DFT results

Task: estimate the HSE06 result for As vacancy in BiAsSe3 (space group P21/m) (remark: By its imaginary polar vibration the perfect crystal would distort at 0 K, and these numbers are for the undistorted form).
Answer: (3-/1+) transition level above the valence band 0.36 eV and (3-/1+) transition level below the conduction band 0.38 eV